{"formula": "adsorbate-free W(110) against non-crystalline Si3N4 with 4.3 NH2 and 4.3 NH per square nanometre", "case": "initial uptake of MoO2Cl2 after the inhibitor dichlorodimethylsilane (100 Pa; a full layer wherever it stays), 10 Pa precursor partial pressure", "xc": "transition-state theory on optB88-vdW//r2SCAN+rVV10 (no better than guessing on published processes)", "remark": "r2SCAN+rVV10 missed its lab check on sticking probabilities; first steps on ideal surfaces, not a film's selectivity; one patch of a glass that a learned potential made; the slab has a lower form; this approach missed its lab check on selectivity; uptake on W(110) may be too high", "log10(R_W(110)/R_Si3N4) for uptake at 250 °C": 10.4, "log10(R_W(110)/R_Si3N4) for uptake at 400 °C": 9.4, "log10(R_W(110)/R_Si3N4) for uptake at 550 °C": 8.6}